Computed values

[GGA-PBEsol] boron at the Σ7 (321)[-111] symmetric tilt grain boundary in fcc rhodium, solute coverage of one atom per 0.81 nm² (remark: only its sign in r2SCAN was checked against measurements): Rice-Wang change in the work of separation per solute atom (negative if embrittling) (solute at its most stable site on either fracture surface) = 0.28 eV
[scalar-relativistic r²SCAN] an isolated pair of neutral Sr and Xe atoms, lowest electronic state found, relative to the separate atoms (remark: not checked against measurements): interaction energy (1.4 Å apart) = 70.82 eV, interaction energy (1.5 Å apart) = 52.18 eV, interaction energy (1.6 Å apart) = 38.37 eV, interaction energy (1.8 Å apart) = 20.55 eV, interaction energy (2 Å apart) = 11.10 eV, interaction energy (2.2 Å apart) = 6.010 eV
[optB88-vdW//r²SCAN+rVV10] amorphous Al2O3 with 7.2 OH per nm², dimethylbis(methylcyclopentadienyl)hafnium adsorbed, 2.22 nm² cell (remark: not checked against measurements; includes a surface proton's move; one patch of a glass that a learned potential made; the slab has a lower form): molecular adsorption energy (negative if bound) = -1.20 eV
[optB88-vdW//rev-vdW-DF2] reaction Ir(MeCp)(cod)(g) + 9/4 CH3OH(g) → Ir(s) + 7 C2H4(g) + 9/4 CO(g), cod: 1,5-cyclooctadiene (remark: this method missed its lab check, putting depositions too far uphill): electronic reaction energy = 4.76 eV, reaction free energy with each gas at 1 bar (200 °C) = -0.77 eV, reaction free energy with each gas at 1 bar (300 °C) = -1.80 eV, reaction free energy with each gas at 1 bar (400 °C) = -2.81 eV
[BEEF-vdW on rescaled rev-vdW-DF2 geometries] Ta in place of one Si atom 0.6 Å below the Si-terminated hexagonal MoSi2(10-11) surface (remark: the same calculation in rev-vdW-DF2 missed its lab check on pure metals): substitution energy (Ta taken from solid Ta, Si returned to solid Si) = 1.01 eV, segregation energy (from the like site 4.5 Å deep, negative if this site is favored) = -0.73 eV
[HSE06 on r²SCAN geometries] InGaZnO4 (amorphous, low density, 4.75 g/cm³), In atom (bonded to 5 O at 2.05 to 2.39 Å), pristine, quenched model 7 (remark: such values missed their lab check, which had only other elements; a learned potential made the glass): quadrupole coupling C_Q of ¹¹⁵In = -171 MHz
[rev-vdW-DF2] the reaction AlH3(N(CH3)3)* → AlH2(N(CH3)3)* + H* on Al-terminated θ-CuAl2(001) precovered with 2.2 dmap per nm², 1.83 nm² cell, dmap: 1-dimethylamino-2-propoxide (remark: the saddle has no imaginary mode on a rigid slab; the surface itself rearranges): Al-H distance in the transition state (breaking bond) = 2.77 Å, net Bader charge on the adsorbate in the transition state = -0.68 e, zero-point correction to the forward barrier = -0.11 eV
[rev-vdW-DF2//r²SCAN+rVV10] initially bare MgO(100) after substitution of 0.7 O per nm², each by 2 F, removal of one surface atom as MgF2(g), lateral cell area of 1.41 nm² (remark: not checked against measurements; an upper bound): removal energy (at the easiest site found, with any ligands taken from the surface) = 6.19 eV
[r²SCAN ΔSCF on r²SCAN+rVV10 geometries] clean (010)-oriented NiSi surface (Pnma convention, b shorter than a and c), O atom (bonded to H and C, and to Si of the surface) of intact adsorbed EtOH, at a coverage of 0.89/nm² (remark: its lab check passed, but had no case like this; the thin slab distorts; the surface is metastable, as it has a lower form): core-level O 1s binding energy (from the Fermi level, calibrated to one measured line) = 533.88 eV
[r2SCAN meta-GGA] interstitial H in amorphous In-Ga-Zn oxide (In:Ga:Zn = 1:4:1), charge -1, as a hydroxyl whose O is bonded to Ga at 2.06 Å, In at 2.12 Å, with the next O 1.7 Å from H (remark: a learned potential made the glass; this method's wavenumbers just missed their lab check): harmonic O-H stretch wavenumber = 3111 cm-1, O-H bond length = 0.993 Å, Bader charge of H = 0.60 e
[transition-state theory on optB88-vdW//r²SCAN+rVV10] amorphous Si3N4 with 4.3 NH2 and 4.3 NH per nm², reaction [C5HF6O2]* + MoCl5 → Cl* + [C5HF6O2]MoCl4 at a full inhibitor layer of hexafluoroacetylacetone (enol) (bound by Hhfac + NH2* → C5HO2F6* + NH3; 1.7 per nm²), 1.16 nm² cell, gas at 10 Pa (remark: not checked against measurements; a higher saddle may lie on the way; its edge-sharing tetrahedra may be unusually reactive; one patch of a glass that a learned potential made; the slab has a lower form; with estimated vibrations): log10 of the rate constant of the reaction from the adsorbed state in s⁻¹ (400 °C) = -5.1
[RPBE//rev-vdW-DF2] the reaction Al(N(CH3)2)(Cp)* → Al(Cp)* + N(CH3)2* on Al/Co-terminated CoAl(110): activation barrier from the adsorbed reactant = 0.94 eV